Computed values

Calculations on SiH₃N(CH₃)₂ on the Si-terminated tetragonal MoSi₂(112) surface at an initial Cl coverage of 8.1 atoms/nm² (A = 1.24 nm²) with rev-vdW-DF2 (remark: the surface itself rearranges; the layer has a lower arrangement that the search missed; may include a further rebuilding of the surface) yield a C–N bond length in the adsorbate of 1.45 angstrom, a N–Si bond length in the adsorbate of 1.73 angstrom and a length of the longest Si-H bond within the adsorbed species of 1.52 angstrom.